{"formula": "Mo3Al", "sg": "Pm-3n", "case": "Pd on Mo's site", "xc": "r2SCAN meta-GGA", "QTAIM atomic charge q(Pd) [e]": -1.25, "atomic magnetic moment of palladium [μB]": 0, "Ω_rel [Å³]": 0.8, "d_min(Pd-Mo) [angstrom]": 2.56, "d_min(Pd-Al) [angstrom]": 2.73}